{"formula": "dissociation of adsorbed CH3CH2I into CH2CH2I* and H* on Ru(0001) bearing 2.9 trimethylenemethane per nm²", "case": "1.02 nm² cell, tmm: trimethylenemethane", "xc": "rev-vdW-DF2", "remark": "this method missed its lab check on clean surfaces' barriers; it binds differently on the clean surface; the clean surface's value is doubtful; further bonds break past the saddle", "energy of the transition state less that on the clean surface, both relative to the gas [eV]": 1.84}
{"formula": "reaction Ti(N(CH3)2)3(Cp)* → Ti(N(CH3)2)3* + (Cp)* on Si-terminated C54-TiSi2(111) precovered with 3.3 N(CH3)2 per nm²", "case": "1.82 nm² of surface per periodic cell", "xc": "RPBE//rev-vdW-DF2", "remark": "it binds differently on the clean surface", "energy of the transition state less that on the clean surface, both relative to the gas [eV]": 2.51}
{"formula": "reaction Rh(acac)(cod)* → Rh(cyclo[CH2CH2CHCHCH2CHCHCH])(acac)* + H* on Rh(111) precovered with 5.7 CO per nm²", "case": "1.57 nm² cell, acac: acetylacetonate, cod: 1,5-cyclooctadiene", "xc": "RPBE//rev-vdW-DF2", "energy of the transition state less that on the clean surface, both relative to the gas [eV]": 0.78}
{"formula": "reaction Ir(EtCp)(CO)2* + O* → Ir(EtCp)(CO)* + CO2* on Ir(111) precovered with 7.4 O per nm²", "case": "1.61 nm² of surface per periodic cell", "xc": "optB88-vdW//rev-vdW-DF2", "remark": "the same calculation in rev-vdW-DF2 missed its lab check on clean surfaces' barriers; the clean surface's cell may differ in width; the clean surface's value is doubtful; it binds differently on the clean surface", "energy of the transition state less that on the clean surface, both relative to the gas [eV]": 3.51}
{"formula": "reaction Mo((CH3)3CN)2(N(CH3)2)2* → Mo(CH3C(CH2)(CH3)N)((CH3)3CN)(N(CH3)2)2* + H* on Si-terminated tetragonal MoSi2(112) precovered with 2.4 N(CH3)2 per nm²", "case": "1.65 nm² of surface per periodic cell", "xc": "optB88-vdW//rev-vdW-DF2", "remark": "the same calculation in rev-vdW-DF2 missed its lab check on clean surfaces' barriers; the layer rearranges into a higher form than its reference, and a lower one may exist; the clean surface was searched harder than the layer; it binds differently on the clean surface", "energy of the transition state less that on the clean surface, both relative to the gas [eV]": 0.64}
{"formula": "surface reaction N2H4(ads) → 2 NH2(ads) on Mo(321) with (CH3)3CN preadsorbed at a coverage of 3.0 nm⁻²", "case": "1.67 nm² of surface per periodic cell", "xc": "optB88-vdW//rev-vdW-DF2", "remark": "the same calculation in rev-vdW-DF2 missed its lab check on clean surfaces' barriers; the layer has a lower arrangement that the search missed; the layer rearranges into a higher form than its reference, and a lower one may exist; the search may have missed a lower arrangement of the layer; the clean surface's cell may differ in width", "energy of the transition state less that on the clean surface, both relative to the gas [eV]": 0.26}
{"formula": "the reaction RhF6* → RhF5* + F* on Si-terminated MnP-type RhSi(011) (axes b < a < c) precovered with 3.8 N(CH3)2 per nm²", "case": "1.58 nm² cell", "xc": "rev-vdW-DF2", "remark": "this method missed its lab check on clean surfaces' barriers; the layer rearranges into a higher form than its reference, and a lower one may exist; the clean surface's value is doubtful", "energy of the transition state less that on the clean surface, both relative to the gas [eV]": -0.45}
{"formula": "the reaction Ni(EtCp)2* → Ni(cyclo[C(CHCH3)CHCHCHCH])(EtCp)* + H* on Ni/Si-terminated NiSi(111) precovered with 2.6 Si per nm²", "case": "1.54 nm² cell", "xc": "RPBE//rev-vdW-DF2", "remark": "the clean surface was searched harder than the layer", "energy of the transition state less that on the clean surface, both relative to the gas [eV]": 0.32}
{"formula": "the reaction SiH3CH3* → SiH2CH3* + H* on Si-terminated NbSi2(10-12) precovered with 16.3 F per nm²", "case": "1.53 nm² cell", "xc": "optB88-vdW//rev-vdW-DF2", "remark": "the same calculation in rev-vdW-DF2 missed its lab check on clean surfaces' barriers; the layer has a lower arrangement that the search missed; the surface itself rearranges; the layer rearranges into a higher form than its reference, and a lower one may exist; may include a further rebuilding of the surface; it binds differently on the clean surface", "energy of the transition state less that on the clean surface, both relative to the gas [eV]": 1.90}
{"formula": "SiH3N(CH3)2* dissociation to SiH2N(CH3)2* + H* over Si-precovered, Si-terminated TaSi2(10-12) (11.8 adatoms/nm²)", "case": "1.53 nm² of surface per periodic cell", "xc": "rev-vdW-DF2", "remark": "this method missed its lab check on clean surfaces' barriers; the saddle has no imaginary mode on a rigid slab; it binds differently on the clean surface", "energy of the transition state less that on the clean surface, both relative to the gas [eV]": 1.10}
{"formula": "reaction Cu(hfac)(vtms)* → Cu(vtms)* + hfac* on Al-terminated θ-CuAl2(001) precovered with 1.6 CH3CH(CH2)CH3 per nm²", "case": "1.83 nm² cell, hfac: hexafluoroacetylacetonate, vtms: vinyltrimethylsilane, SiC5H12", "xc": "optB88-vdW//rev-vdW-DF2", "remark": "the same calculation in rev-vdW-DF2 missed its lab check on clean surfaces' barriers; the layer has a lower arrangement that the search missed; the clean surface's value is doubtful", "energy of the transition state less that on the clean surface, both relative to the gas [eV]": -0.30}